DFT results

When a surface Si atom (bonded to 3 C, and to Br of the adsorbate; level with the adsorbate-free surface's top heavy atom) beside reacted HBr (split into Br (on Si) and H (on C)) on bare 4H-SiC(11-20) (coverage 0.93 per nm²) is calculated with r²SCAN on r²SCAN+rVV10 geometries (remark: other products may be lower), the Si Bader charge (ground state) is 2.73 e and the Bader charge of Si with the core hole (hole charge included) is 1.77 e.

We ran HSE06+rVV10 on r²SCAN+rVV10 geometries on lone magnesium adatom on suspended monolayer 1H-MoTe2 with a molybdenum monovacancy (remark: the same calculation in r2SCAN+rVV10 missed its lab check) and found that its Eb at the lowest-energy site, relative to the free atom (positive = bound) is 3.62 eV, its transition-state energy for penetration relative to the free atom is -3.62 eV, its ΔE_min (ref. adatom on pristine sheet) is -3.24 eV and its energy at the through-sheet saddle point with respect to an adatom on the defect-free sheet is -3.24 eV.

When the reaction O-GaEt2* + OH → O-GaEt(CH2CH2)* + H2O (hydrogen abstraction by a radical; following O-H* + GaEt3 → O-GaEt2* + C2H6; the grafted Ga is bonded to one O and one OH of the surface) on hydroxylated α-cristobalite SiO2(101) (single silanols, 4.9 OH/nm²) (simulation box cross-sectional area: 1.63 nm2) is calculated with r²SCAN+rVV10 (remark: not checked against measurements; no saddle was found), the forward energy barrier from the beginning of the minimum-energy path is 0.00 eV and the overall energy barrier including desorption (largest rise from any state to a subsequent one) is 0.58 eV.

We ran r²SCAN on substitutional Ni on the Ga site at a perfect screw dislocation in GaAs in F-43m (Burgers vector 1/2⟨110⟩, line along ⟨110⟩, core structure: glide set, reconstructed with a double period, one defect per 16.0 Å of line) (remark: this method missed its lab check in Si) and found that its defect–dislocation interaction energy, attraction counted as positive, Fermi energy 0.14 eV above the valence band edge is 0.53 eV and its defect–dislocation interaction energy, attraction counted as positive, Fermi energy 0.79 eV above the valence band edge is 0.54 eV.

When the reaction O-H* + Pt(acac)2 → O-Pt(acac)* + Hacac (first ligand exchange) on hydroxylated α-Al2O3(0001) slab carrying 15.3 bridging OH groups per square nanometre (simulation box cross-sectional area: 1.37 nm2) is calculated with r²SCAN+rVV10, the d_Pt–O (newly formed bond, final state) is 2.00 angstrom.

We ran HSE06 on r²SCAN geometries on an O atom (bonded to 1 In and 2 Ga; 3.10 Å from the defect) at interstitial H (charge -1; as a hydroxyl; nearest metals Ga at 2.5 Å, In at 2.7 Å, Ga at 2.7 Å, Ga at 2.9 Å and Ga at 2.9 Å) in non-crystalline In-Ga oxide of metal composition In:Ga = 1:5 (remark: such values missed their lab check; a learned potential made the glass; metals trap two of the electrons, and in HSE06 such forms are almost never as stable as charge +1) and found that its NQCC C_Q for ¹⁷O is 5.15 MHz.

When the band of the Zn-C stretch of CH2 bonded to C and Zn (one mode per cell) at the reacting site before the step ZnEt* → Zn* + Et* (earlier: ZnEt2 dissociates at its bond to Et) on bare Ir(111) (1.0 nm² cell) is calculated with GGA-PBEsol (remark: not checked against measurements), the infrared band strength per cell for out-of-plane polarisation is 2.2 km/mol.

When an extra Rh atom in amorphous SiOₓ with x = 1.5 (charge -1, Fermi level at mid-gap, mean over cells' lowest sites) is calculated with HSE06 on r²SCAN geometries (remark: not checked against measurements; the glass is a bond-switching model), the E_sol (ref. free Rh atom) is -3.06 eV.